First-principles data

We ran PBE0@PBE on Ge4SSe2Te (Pm, no. 6) (-2% equibiaxial strain in (001)) and found that its calculated band gap is 1.26 eV.

We ran r2SCAN+D3(BJ) on H2TeO4 (P212121) and found that its volume is 11.0 Å³ per atom.

We ran DFT-PBE on Mn3Ni3Ge2 (Amm2) and found that its energy of formation is -0.13 eV per atom.

When Cu2ScGaO4 (P-3m1, no. 164) is calculated with MACE-MPA-0 (machine-learned potential), the elastic constant C44 is 25.57 GPa, the Poisson's ratio (Hill average) is 0.344, the longitudinal speed of sound in a polycrystal is 6.120 km/s, the transverse speed of sound in a polycrystal is 2.985 km/s and the elastic Debye temperature is 431.0 K.

When Nb3MoS7Se (P3m1, no. 156) is calculated with r2SCAN+SOC (remark: doubtful), the density of states within about 0.4 eV of the Fermi level is 0.502 states/eV per atom.

We ran WC on SbGa4As5 (I-4) and found that its volume is 25.0 Å³ per atom.

We ran DFT-PBE on AuIn3 (P4/mmm) (remark: without LO-TO splitting) and found that its top optical phonon is 97 cm⁻¹.

When Ga5AlP6 (Pm) is calculated with HSE06@PBE, the calculated smallest direct gap is 2.277 eV.

When MnFeTi4O8 (F-43m, no. 216) is calculated with DFT-PBEsol, the lattice constant a is 8.425 Å, the density is 4.778 g/cm³ and the mean distance to the nearest neighbour is 1.977 Å.

We ran DFT-PBE on RuIrCo (Imm2, no. 44) (uniaxial strain ∥ [001]: -1.6%) and found that its lattice constant a is 2.678 Å, its lattice constant b is 3.722 Å, its lattice constant c is 7.767 Å, its density is 15.11 g/cm³, its mean distance to the nearest neighbour is 2.577 Å and its shortest distance from Co to its first shell of neighbours is 2.591 Å.

When Y3Ni6Si2 (Im-3m, no. 229) is calculated with DFT-PBE (remark: doubtful: the average over energy may be far from the value at the Fermi level itself, and can even change the other way), the density of states within about 0.4 eV of the Fermi level is 0.763 states/eV per atom.

We ran DFT-PBE on WC-type CrC (biaxially strained by -3% in the (0001) plane, cell otherwise fixed) and found that its density of states within about 0.2 eV of the Fermi level is 0.297 states/eV per atom, its mean Fermi velocity is 3.948 10⁵ m/s, its energy relative to the unstrained cell is 38.25 meV/atom and its mean in-plane stress, positive in tension is -26.51 GPa.

When MnRhAs (P-62m, no. 189) is calculated with PET-OMat-S (machine-learned potential), the energy of formation is -0.33 eV per atom.

We ran LAK on Ta4O5S5 (P-1, no. 2) (remark: doubtful: it includes the strain energy of another functional's geometry) and found that its energy of formation is -1.83 eV per atom.

We ran DFT (LDA) on SrBaHf2O6 (P4/mmm) and found that its volume is 13.7 Å³ per atom.

We ran DFT-r2SCAN on Mo2Se3Te (P3m1, no. 156) and found that its mean electron mass is 0.53 electron masses.

We ran MACE-MPA-0 (machine-learned potential) on A15 Ti3Ir (-1% equibiaxial strain in (111)) and found that its energy relative to the unstrained cell is 1.896 meV/atom and its mean in-plane stress, positive in tension is -2.091 GPa.

When Bi2RuFeO6 (R3, no. 146) is calculated with CHGNet 0.3.0 (machine-learned potential), the elastic constant C44 is 24.43 GPa, the Poisson's ratio (Hill average) is 0.363, the longitudinal speed of sound in a polycrystal is 3.465 km/s, the transverse speed of sound in a polycrystal is 1.607 km/s and the elastic Debye temperature is 228.7 K.

We ran GW (G0W0 from PBE) on tetragonal ZrO2 (uniaxial strain ∥ [001]: -1.2%) and found that its calculated smallest direct gap is 5.493 eV. In the lab, ZrO2 (tetragonal, P42/nmc) shows a smallest direct gap of 5.87 eV (film, nanostructure, 5 nm layers in Al2O3 nanolaminate, Al2O3 absorption subtracted, optical transmission and reflection).

When LiErTa (P6_3/mmc, no. 194) is calculated with PET-OMat-S (machine-learned potential), the shear modulus (Hill average) is 23.14 GPa, the Young's modulus (Hill average) is 62.16 GPa, the elastic constant C11 is 86.20 GPa, the elastic constant C12 is 48.51 GPa, the elastic constant C13 is 46.70 GPa and the elastic constant C33 is 156.7 GPa.

We ran DFT-HSE06 on a sheet of GeSe and found that its calculated band gap is 1.56 eV.

When ZrGeSi2O8 (C2, no. 5) (-1.5% equibiaxial strain in (100)) is calculated with rigid-ion Morse (force field), the energy relative to the unstrained cell is 0.248 meV/atom and the mean in-plane stress, positive in tension is -0.177 GPa.

When CrN (I4/mmm, no. 139) is calculated with PBE+D3(BJ), the density is 5.902 g/cm³, the mean distance to the nearest neighbour is 1.918 Å, the lattice constant a is 2.634 Å, the lattice constant c is 10.70 Å and the mean distance from the Cr site to its 4 nearest neighbours is 1.918 Å. When CrN (B1, Fm-3m) is measured, the density is 6.1 g/cm³ (X-ray density).

When K2BiNbO6 (Pmm2) is calculated with DFT-r2SCAN (remark: doubtful: it includes the strain energy of another functional's geometry), the energy of formation is -1.96 eV per atom.

We ran DFT (LDA) on Ni6MoSi6 (P6/mmm, no. 191) (+2.4% equibiaxial strain in (0001)) (remark: doubtful) and found that its density of states within about 0.4 eV of the Fermi level is 0.430 states/eV per atom.

We ran SevenNet-0 (machine-learned potential) on ZrS2 (Pbcn, no. 60) and found that its volume is 23.1 Å³ per atom.

We ran MACE-MPA-0 (machine-learned potential) on Sc2GaAlO6 (R3) and found that its lowest optical phonon at the zone centre (negative if imaginary) is 184.4 cm⁻¹.

When Zn4S2SeTe (P3m1, no. 156) is calculated with BLYP (remark: doubtful: it includes the strain energy of another functional's geometry), the energy of formation is -0.68 eV per atom.

When NaLiC2 (Imm2) (+1% biaxial strain in the (010) plane) is calculated with B3LYP, the calculated band gap is 5.29 eV.

When ZrCd2 (I4/mmm, no. 139) (+1.5% equibiaxial strain in (001)) is calculated with DFT-PBEsol, the volume is 20.7 Å³ per atom.

When CsPbBr2I (Amm2, no. 38) (uniaxial strain ∥ [100]: +1.5%) is calculated with DFT-PBEsol, the volume is 44.1 Å³ per atom.

When CoNiSi4 (C2/m, no. 12) (+2% equibiaxial strain in (001)) is calculated with GFN1-xTB (tight binding), the volume is 14.4 Å³ per atom.